Calculated properties

non-crystalline InGaZnO4, H atom (of a hydroxyl; nearest O at 0.969 and 2.47 Å; its O has Zn at 2.08 Å (which has 4 O), In at 2.22 Å (6 O), Zn at 2.26 Å (5 O)) at interstitial H (charge -1; as a hydroxyl; nearest metals Zn at 2.4 Å, Zn at 2.5 Å, In at 2.6 Å, Zn at 3.0 Å and Ga at 3.4 Å)
functional: LAK on r²SCAN geometries
remark: such values missed their lab check, which had only other elements; a learned potential made the glass; metals trap two of the electrons, and in HSE06 such forms are almost never as stable as charge +1
quadrupolar coupling C_Q(²H): 0.296 MHz
η (EFG): 0.04